DFT results

crystal & space group & case & theory & remark & result \\
\hline
reaction Al(C2H5)(Cp)* → Al(C2H5)* + (Cp)* on Al-terminated Ni2Al3(10-11) & - & - & harmonic transition-state theory on RPBE//rev-vdW-DF2 & an adsorbate's ring lies on the surface, and has nearly left its metal; the saddle has no imaginary mode on a rigid slab & log10 of the forward rate constant in s⁻¹ (200 °C) 12.8; log10 of the forward rate constant in s⁻¹ (300 °C) 12.8; log10 of the forward rate constant in s⁻¹ (400 °C) 12.8 \\
monoclinic HfO2 & P21/c & N on O's site next to interstitial Cu, charge -1, spin 1/2, on the O site with 4 Hf at a mean 2.20 Å, about C1 symmetry, nucleus: Hf with 7 O at 2.03 to 2.29 Å, 4.3 Å from the atom with the most spin & r2SCAN on HSE06 geometries & this charge is never the stable one & net spin on the atom (in its Voronoi cell) 0.018 electrons \\
isolated W adatom on Mo(110) whose top layer contains Cr at a fraction of 1/4 & - & - & r2SCAN+rVV10 & not checked against measurements; the added element's arrangement is assumed & hopping diffusion barrier in the easiest direction 0.984 eV; barrier for exchange with a surface atom 2.100 eV \\
alpha-quartz SiO$_{2}$ & - & N-Zr pair (NO–ZrSi), charge +1, atom: Zr with 6 O at 1.91 to 2.66 Å and 1 N at 2.06 Å, part of the defect & r2SCAN ΔSCF & such values missed their lab check, which had only other elements & core-level Zr 3d binding-energy shift (relative to Zr on Si's site at charge 0) 1.15 eV; initial-state part of the Zr 3d shift (relative to Zr on Si's site at charge 0) 1.55 eV; final-state (screening) part of the Zr 3d shift (relative to Zr on Si's site at charge 0) -0.40 eV \\
SiC & P63mc & interstitial B at the C core of the Frank partial of vacancy type, 4H polytype, Burgers vector 1/4[0001], line along ⟨11-20⟩, fault plane (0001), lowest core structure found, one defect per 12.3 Å of line & r²SCAN & - & distance from B to its nearest atom (in the bulk, charge +1) 1.74 Å; Löwdin charge of B (in the bulk, charge +1) -0.25 e \\
Mo$_{2}$C & #60 & Cd diffusion via vacancies, replacing molybdenum, paired with a molybdenum vacancy, with a < c < b & optB86b-vdW on r2SCAN geometries & not checked against measurements; activation energies built on it missed their lab check & migration barrier (in all three dimensions) 3.11 eV; top of the highest hop in which the guest moves (above the lowest guest-vacancy pair) 1.18 eV \\
reaction Ru(dmbd)(CO)3* → Ru(dmbd)(CO)2* + CO* on Al-terminated RuAl(100) precovered with 16.1 H per nm² & - & 1.61 nm² cell, dmbd: 2,3-dimethylbutadiene & rev-vdW-DF2 & this method missed its lab check on clean surfaces' barriers; the barrier may be too high, as the path starts above the reactants' lowest state; the saddle has no imaginary mode on a rigid slab & activation barrier from the adsorbed reactant 0.85 eV; energy of the transition state relative to the gas-phase reactant -1.53 eV; energy of the transition state less that on the clean surface, both relative to the gas -0.96 eV \\
TaN & Fm-3m & free-standing 0.43 nm diameter [100] nanowire, 6 atoms per repeat, as Ta3N3 & RPBE on rescaled r2SCAN geometries & this method missed its lab check on elements' work functions & work function 3.63 eV \\
adsorbed CH$_{3}$C(CH$_{3}$)N → adsorbed CH$_{3}$C(CH$_{2}$)N + adsorbed H on η2-CuAl(001) with Al/Cu termination, lattice axes labelled so that b < c < a & - & - & optB88-vdW//rev-vdW-DF2 & not checked against measurements & reaction energy (each species adsorbed separately) -0.10 eV \\
clean Co(0001) & - & surface Co atom (bonded to 9 Co, and to S of the adsorbate; 0.1 Å above the adsorbate-free surface's top heavy atom) beside intact adsorbed thiophene, areal coverage of 1.19 per square nanometer & RPBE ΔSCF on r2SCAN+rVV10 geometries & its lab check passed, but had no case like this; its calibration, in a metal, may not carry over; at best metastable, as a reacted form is lower; about the mean of a spin-split line & core-level Co 2p3/2 binding energy (from the Fermi level, calibrated to one measured line) 778.19 eV \\
clean Rh(111) & - & band of the C-H stretch of CH bonded to two C and Rh (the lower in wavenumber of 2 such; one mode per cell) at the reacting site before the step C5H5* + H* → CpH (earlier: CpH dissociates at a bond to H), computational cell 1.0 nm² in area & r2SCAN+rVV10 & - & mean length of the stretching bonds 1.089 Å; Cartesian force constant between the bond's two atoms (along the bond) 31.5 eV/Å² \\
wurtzite GaN & #186 & Cd-In pair (CdGa–InGa), charge +1, spin 1, about C1 symmetry, nucleus: Ga with 4 N at 1.93 to 1.94 Å, 3.89 Å from the atom with the most spin & HSE & the isotropic part lacks core polarization & principal ⁶⁹Ga hyperfine value (smallest in size) -41.8 MHz; principal ⁶⁹Ga hyperfine value (middle in size) -44.0 MHz; principal ⁶⁹Ga hyperfine value (largest in size) -44.6 MHz \\
rutile SnO2 & P42/mnm & In on Sn's site next to N on O's site, in its lowest form at each charge & DD-r2SCAN & the pair may not be bound; the supercell may bias an open shell's anisotropy; not checked against measurements & lowest principal value of the elastic dipole (positive if it expands the crystal) (charge -1, Fermi level at the valence band top) 7.5 eV; middle principal value of the elastic dipole (positive if it expands the crystal) (charge -1, Fermi level at the valence band top) 12.0 eV; highest principal value of the elastic dipole (positive if it expands the crystal) (charge -1, Fermi level at the valence band top) 13.9 eV \\
amorphous In-Ga-Zn-O (In:Ga:Zn = 2:1:3) & - & In atom (with a share of the trapped electrons; neighbours O at 2.17, 2.31, 2.37 and 2.47 Å; nearest metal Zn at 3.21 Å; 1.79 Å from the defect) at an O vacancy with one H 2.6 Å away (charge -1; as H on metal; the missing O was bonded to 3 In and 1 Zn; the metals nearest to the vacant site are In at 1.8 Å, Zn at 2.3 Å, In at 2.3 Å, In at 2.6 Å and Zn at 2.8 Å) & r2SCAN ΔSCF & not checked against measurements; a learned potential made the glass; it may ionize in a larger cell; metals trap two of the electrons, and in HSE06 such forms are almost never as stable as charge +1; without the cell's charged background, about 0.2 eV higher per unit of positive charge & core-level In 3d binding-energy shift (relative to its element's mean in the defect-free film) -0.63 eV \\
layered hexagonal phase of AlN containing magnesium at 8.33% and tin at 8.33% of the cation sites, constrained to stay flat & - & 0 GPa, Al$_{40}$Mg$_{4}$Sn$_{4}$N$_{48}$ quasirandom supercell, single configuration & r2SCAN+rVV10 & - & effective coordination number of N 4.5; mean bond length of N 1.968 Å \\
W replacing Si at the (114)[1$\bar{1}$0] STGB in C11b MoSi$_{2}$ & - & A = 0.81 nm² per solute & r²SCAN & not checked against measurements; the fracture surfaces are metastable; the host has moments that may be an artifact & Rice-Wang change in the work of separation per solute atom (negative if embrittling) (solute left where the cleavage finds it) 1.41 eV; change in the work of separation per area (solute left where the cleavage finds it) 0.28 J/m²; free-surface segregation energy from a substitutional site in bulk MoSi2 (negative if bound) (solute left where the cleavage finds it) -1.45 eV \\
O vacancy in the interface region of SiO$_{2}$ on relaxed Si$_{0.25}$Ge$_{0.75}$(001) & - & interface 1, depth 1.5 Å into a-SiO$_{2}$, 2 silicon neighbors & HSE & one site in one model; one charge is only metastable; this method missed its lab check & transition level above valence band of Si0.25Ge0.75 (+1/0) -1.93 eV; transition level below conduction band of Si0.25Ge0.75 (+1/0) 2.77 eV; transition level above valence band of amorphous SiO2 (+1/0) 2.42 eV; transition level below conduction band of amorphous SiO2 (+1/0) 5.05 eV \\
borophosphosilicate glass with three B and two P to 14 Si (modelled as Si28B6P4O75) & - & reaction P-O + HBr → P-Br + H-O of one molecule with one P-O bond, at one 1.58 Å bond picked for a low transition state and for a low product, with the attacked P bonded to 4 O, and the leaving O to 1 P and 1 Si at an angle of 137° to the bond & r2SCAN+rVV10 & the glass is a bond-switching model; other bonds change too; the highest of 2 saddles; a higher saddle may lie on the way & zero-point correction to the transition-state energy (relative to the free gas and the empty glass) 0.10 eV \\
amorphous In-Ga-Zn-O (In:Ga:Zn = 5:1:6) & - & O atom (bonded to 2 In and 2 Zn; 3.65 Å from the defect) at interstitial H (charge -1; as H on metal; nearest metals Zn at 1.7 Å, Zn at 1.9 Å, In at 2.3 Å, Zn at 2.5 Å and Zn at 3.1 Å) & r²SCAN & not checked against measurements; a learned potential made the glass; usually not the lowest form at this charge; includes a lasting rearrangement of the glass; without the cell's charged background, about 0.2 eV higher per unit of positive charge; with the core hole its sign may differ & initial-state O 1s binding-energy shift (relative to its element's mean in the defect-free film) 0.09 eV; initial-state O 1s binding-energy shift (relative to the same atom without the defect) 0.17 eV \\
SiGe (F-43m) with 6.25% of the Ge atoms replaced by Zn (1.5×10²¹ cm⁻³) & - & periodically doped ordered alloy, neutral impurities, r2SCAN cell parameters from before doping, excluding SOC & LAK on r2SCAN geometries & not checked against measurements & shift on doping of the lowest level into which the valence band edge splits -0.806 eV; spectral weight of the lowest level into which the valence band edge splits 14 %; shift on doping of the second-lowest level into which the valence band edge splits 0.403 eV; spectral weight of the second-lowest level into which the valence band edge splits 84 % \\
reaction Ni(EtCp)2* → Ni(cyclo[C(CHCH3)CHCHCHCH])(EtCp)* + H* on Al/Ni-terminated NiAl(110) precovered with 4.9 C2H5 per nm² & - & slab area 1.64 × 10⁻¹⁴ cm² per cell & RPBE//rev-vdW-DF2 & the reactant is unbound in this method, so this means little & activation barrier from the adsorbed reactant 1.28 eV \\
beta-Si$_{3}$N$_{4}$ & - & Si-site Rh (RhSi), charge -2, spin 3/2, about Cs symmetry, nucleus: N with 3 Si at 1.70 to 1.75 Å, 4.53 Å from the atom with the most spin, mean of 2 alike & PBEsol on HSE06 geometries & - & isotropic ¹⁴N hyperfine coupling a 1.71 MHz; axial ¹⁴N hyperfine coupling b (A∥ = a + 2b) 0.16 MHz; quadrupole coupling eQVzz/h of ¹⁴N -1.91 MHz; net spin on the atom (in its Voronoi cell) 0.009 electrons \\
reaction Ir(CH$_{2}$CHCH$_{2}$)$_{2}$* + O* → Ir(CH$_{2}$CHCH$_{2}$)(CH$_{2}$CCH$_{2}$)* + OH* on the Ir(111) surface & - & - & RPBE//rev-vdW-DF2 & - & activation barrier from the separately adsorbed reactants 1.25 eV \\
wurtzite AlN & #186 & Al-site Co (CoAl), charge +1, spin 5/2, about C3v symmetry, nucleus: Al with 4 N at 1.89 Å, 4.99 Å from the atom with the most spin & PBEsol on HSE06 geometries & - & quadrupole coupling eQVzz/h of ²⁷Al 0.86 MHz; net spin on the atom (in its Voronoi cell) 0.001 electrons \\